Computed values

Calculations on Ho7Co4InGe12 (#83) with DFT (r2SCAN) yield an E_form of -0.69 eV atom⁻¹.
With DFT (r2SCAN), we obtain for LaNiSi (#194) an E_form of -0.73 eV atom⁻¹.
With r2SCAN+rVV10, we obtain for Na2USnSe4 (#10) an E_form of -1.24 eV atom⁻¹.
When Sr2SiO4 (phase not stated) is measured, the formation enthalpy is -2304.5 kJ/mol (298 K). Calculations on Sr2SiO4 (#11) with DFT (r2SCAN) yield an E_form of -3.23 eV atom⁻¹.